Computed values

We ran BEEF-vdW on rev-vdW-DF2 geometries on an ordered monolayer of the phosphonic acid C18H39O3P (R-PO(OH)2 → RPO3H* + ½ H2, R = octadecyl) on clean Mo(110) single-crystal surface (remark: not checked against measurements; a small difference, which magnifies errors) and found that its grafting energy per additional molecule between grafting densities of 3.58 and 4.09 nm⁻² (negative = favourable) is -1.9 eV and its grafting energy per additional molecule between grafting densities of 4.09 and 4.77 nm⁻² (negative = favourable) is -5.1 eV. We ran rev-vdW-DF2//r2SCAN+rVV10 on the reaction Ga* + 3 HCl(g) + 2 NH3(g) → Ga vacancy holding 3 H + GaCl3(NH3)2(g) at a top Ga atom (originally bonded to 3 O) on clean (010)-oriented β-Ga2O3 slab (A = 1.37 nm² per surface cell) (remark: not checked against measurements; the surface is metastable, as it has a lower form) and found that its overall reaction energy per removed atom is -5.64 eV. We ran binary-encounter-Bethe (BEB) theory on Hartree-Fock orbitals with an ωB97M-V threshold on gaseous Ni(C2Me2)(CO)3 (name: (2-butyne)tricarbonylnickel) (remark: not checked against measurements; its ionization threshold is unsure; Hartree-Fock's electronic state may differ from DFT's) and found that its σ_max (total electron-impact ionization) is 19.2 Å² and its energy of the electron-impact ionisation cross-section maximum is 98 eV. When the polar Pca2₁ phase of HfO2 with 3.12 cat.% Ba and compensating vacancies on 1.56% of O sites (biaxially strained (-1%) (111) film, single Hf31BaO63 SQS, coherent polarization reversal, O-crossing path through Pbcm (cation planes traversed)) is calculated with HSE06 on r2SCAN+rVV10 geometries, the computed band gap (at the transition state) is 5.2 eV. When dissociative electron capture by RuI yielding Ru⁻ + I in the gas phase is calculated with PBE0-D3(BJ)//ωB97X-D3(BJ) (remark: not checked against measurements; includes a large, rough spin-orbit shift; an atom's spin-orbit lowering may be too small), the thermochemical reaction threshold ΔE(0 K) is 1.80 eV. When La2O3 [P-3m1] (A-type structure, in tension along [0001], other stresses relaxed) is calculated with r²SCAN, the lateral strain ε_lat normal to the plane containing the load axis and [2-1-10] at 1% longitudinal tensile strain is -0.2 %, the lateral strain ε_lat normal to the plane containing the load axis and [2-1-10] at 2.5% longitudinal tensile strain is -0.6 %, the lateral strain ε_lat normal to the plane containing the load axis and [2-1-10] at 5% longitudinal tensile strain is -1.2 %, the lateral strain ε_lat normal to the plane containing the load axis and [2-1-10] at 7.5% longitudinal tensile strain is -1.7 %, the lateral strain ε_lat normal to the plane containing the load axis and [2-1-10] at 10% longitudinal tensile strain is -2.2 % and the lateral strain ε_lat normal to the plane containing the load axis and [2-1-10] at 12.5% longitudinal tensile strain is -2.6 %. When [Zn(C2H3O3)(H2O)4]+ in water (octahedral, singlet, ligand bound by 1 alcohol OH and 1 carboxyl O, protonated at coordinated alcohol O; ligand, in any protonation state: glycolate) is calculated with ωB97M-V/SMD//B3LYP-D4 with 12 explicit outer waters, the net IAO charge on the outer-sphere waters is 0.34 e. We ran HSE06 on r2SCAN geometries on 3C-SiC (F-43m) with P on 6.25% of the Si sites (3.0×10²¹ cm⁻³) (periodic array of neutral dopants, at the undoped r2SCAN lattice, no spin-orbit coupling) (remark: this method missed its lab check) and found that its electron optical mass (pristine host, rigid-band model, same carrier concentration) is 0.402 m₀ and its ħω_p (unscreened, undoped host in the RBA, equal electron density) is 3.22 eV. When the reaction between surface-bound IrF6 and SiH3 yielding IrF5 and SiH3F adsorbates on the Si-terminated (011) face of IrSi (axes chosen so that b < a < c) is calculated with optB88-vdW//rev-vdW-DF2 (remark: this method puts whole depositions too far uphill), the reaction energy for separately adsorbed reactants and products is -1.10 eV. We ran r2SCAN+rVV10 on the reaction Cl* + H* → HCl(g) (recombinative desorption) at the two atoms of one dimer (Si-Cl and Si-H) on otherwise clean Si(001)-2×1, strained by −3.0% in its plane (2.22 nm² cell) and found that its change in zero-point energy on reaction to the separated products is -0.08 eV. When conversion of the ring species cyclo[C(CHC)CH(O)CHCHCHCH]* to cyclo[C(CHC)CH(O)CCHCHCH]* with release of H* onto Ru(10-15) is calculated with optB88-vdW//rev-vdW-DF2 (remark: the same calculation in rev-vdW-DF2 missed its lab check), the E_TS − E_IS, with the adsorbed reactant as initial state is 1.54 eV. When the gas-phase reaction LaCl3(OMe2) → LaCl3 + Me2O is calculated with a collision-limit estimate on PBE0-D3(BJ) (remark: not checked against measurements), the log10 of an upper bound on the high-pressure rate constant in s⁻¹ at 200 °C is 5.7, the log10 of an upper bound on the high-pressure rate constant in s⁻¹ at 300 °C is 7.8 and the log10 of an upper bound on the high-pressure rate constant in s⁻¹ at 400 °C is 9.3.